{"formula": "tetragonal MnCoCd2", "sg": "P4/mmm", "xc": "HSE06", "remark": "doubtful; without LO-TO splitting", "highest Γ-point phonon frequency [1/cm]": 198}
{"formula": "tetragonal TaCu4Al3", "sg": "P4/mmm", "xc": "PET-OMat-S (machine-learned potential)", "remark": "without LO-TO splitting", "highest Γ-point phonon frequency [1/cm]": 305}
{"formula": "C8H32N4O16P4", "sg": "I-4", "xc": "SevenNet-l3i5+D3(BJ) (machine-learned potential)", "remark": "without LO-TO splitting", "highest Γ-point phonon frequency [1/cm]": 3198}
{"formula": "cubic CrMn2Ni", "sg": "Fm-3m", "xc": "PET-OMat-S (machine-learned potential)", "remark": "without LO-TO splitting", "highest Γ-point phonon frequency [1/cm]": 226}
{"formula": "Y5Si2O12", "sg": "C2/m", "xc": "SevenNet-0 (machine-learned potential)", "remark": "without LO-TO splitting", "highest Γ-point phonon frequency [1/cm]": 688}
{"formula": "tetragonal Mo3Re5", "sg": "P4/mmm", "xc": "PET-OMat-S (machine-learned potential)", "remark": "without LO-TO splitting", "highest Γ-point phonon frequency [1/cm]": 168}
{"formula": "Hg8Ge", "sg": "I4/mmm", "xc": "PET-MAD-S 1.6 (machine-learned potential)", "remark": "without LO-TO splitting", "highest Γ-point phonon frequency [1/cm]": 72}
{"formula": "tetragonal Co2PtPdSi2", "sg": "P-4m2", "xc": "PET-OMat-S (machine-learned potential)", "remark": "without LO-TO splitting", "highest Γ-point phonon frequency [1/cm]": 393}
{"formula": "monoclinic Lu2TaNbN4O2", "sg": "Pm", "xc": "PBEsol", "remark": "without LO-TO splitting", "highest Γ-point phonon frequency [1/cm]": 854}
{"formula": "trigonal HfNbSe3Te", "sg": "P3m1", "xc": "rVV10", "remark": "without LO-TO splitting", "highest Γ-point phonon frequency [1/cm]": 253}
{"formula": "antiperovskite La3InN", "sg": "Pm-3m", "case": "ε_biax = +1.5% in the (001) plane", "xc": "r²SCAN", "remark": "without LO-TO splitting", "highest Γ-point phonon frequency [1/cm]": 306}
{"formula": "tetragonal Hf2MnIn", "sg": "P4/mmm", "xc": "vdW-DF2", "remark": "without LO-TO splitting", "highest Γ-point phonon frequency [1/cm]": 186}
{"formula": "monoclinic Sr2CaMgCu4As4", "sg": "C2/m", "xc": "PBEsol", "remark": "without LO-TO splitting", "highest Γ-point phonon frequency [1/cm]": 240}
{"formula": "tetragonal Na2HgSnSe4", "sg": "I-42m", "xc": "SevenNet-l3i5 (machine-learned potential)", "remark": "without LO-TO splitting", "highest Γ-point phonon frequency [1/cm]": 228}
{"formula": "Ga5N4Sb", "sg": "R3m", "xc": "PET-MAD-S 1.6 (machine-learned potential)", "remark": "without LO-TO splitting", "highest Γ-point phonon frequency [1/cm]": 696}
{"formula": "C16H22Se8", "sg": "P-1", "xc": "rVV10", "remark": "without LO-TO splitting", "highest Γ-point phonon frequency [1/cm]": 3036}
{"formula": "tetragonal Ru4Zn3Sn", "sg": "I4/mmm", "xc": "SevenNet-0 (machine-learned potential)", "remark": "without LO-TO splitting", "highest Γ-point phonon frequency [1/cm]": 205}
{"formula": "tetragonal WAu4", "sg": "I4/m", "xc": "PBEsol", "remark": "without LO-TO splitting", "highest Γ-point phonon frequency [1/cm]": 152}
{"formula": "HfCoGa2", "sg": "Cmcm", "xc": "PBEsol", "remark": "without LO-TO splitting", "highest Γ-point phonon frequency [1/cm]": 274}
{"formula": "orthorhombic Ni4TiSi3", "sg": "Cmm2", "xc": "PBEsol", "remark": "without LO-TO splitting", "highest Γ-point phonon frequency [1/cm]": 402}
{"formula": "rhombohedral CoNiSn6", "sg": "R-3", "xc": "SevenNet-0 (machine-learned potential)", "remark": "without LO-TO splitting", "highest Γ-point phonon frequency [1/cm]": 194}
{"formula": "tetragonal Ti2MoCo6Al3", "sg": "P4/mmm", "xc": "MACE-MPA-0 (machine-learned potential)", "remark": "without LO-TO splitting", "highest Γ-point phonon frequency [1/cm]": 352}
{"formula": "orthorhombic CsTlAg2Br4", "sg": "I222", "xc": "SOGGA", "remark": "without LO-TO splitting", "highest Γ-point phonon frequency [1/cm]": 234}
{"formula": "rhombohedral Al3S2", "sg": "R-3m", "xc": "MACE-MPA-0 (machine-learned potential)", "remark": "without LO-TO splitting", "highest Γ-point phonon frequency [1/cm]": 301}
{"formula": "La2WO6", "sg": "Pmn21", "xc": "PBEsol", "remark": "without LO-TO splitting", "highest Γ-point phonon frequency [1/cm]": 876}
{"formula": "orthorhombic Ca2GeO4", "sg": "Ama2", "xc": "rigid-ion Morse (force field)", "remark": "without LO-TO splitting", "highest Γ-point phonon frequency [1/cm]": 865}
{"formula": "orthorhombic SrCa2TeN4", "sg": "Pmn21", "xc": "PET-MAD-S 1.6 (machine-learned potential)", "remark": "without LO-TO splitting", "highest Γ-point phonon frequency [1/cm]": 708}
{"formula": "orthorhombic BaSr2Ag4", "sg": "Immm", "xc": "PBEsol", "remark": "without LO-TO splitting", "highest Γ-point phonon frequency [1/cm]": 141}
{"formula": "monoclinic Au6CuAl2", "sg": "C2/m", "xc": "EAM (force field)", "remark": "without LO-TO splitting", "highest Γ-point phonon frequency [1/cm]": 236}
{"formula": "GeSnSTe", "sg": "P21/m", "xc": "PET-OMAD-S (machine-learned potential)", "remark": "without LO-TO splitting", "highest Γ-point phonon frequency [1/cm]": 211}
{"formula": "CdSb2", "sg": "P-3m1", "xc": "LDA", "remark": "without LO-TO splitting", "highest Γ-point phonon frequency [1/cm]": 134}
{"formula": "monoclinic ordered As2S1.5Te1.5", "sg": "Cm", "xc": "PET-OMat-S+D3(BJ) (machine-learned potential)", "remark": "without LO-TO splitting", "highest Γ-point phonon frequency [1/cm]": 300}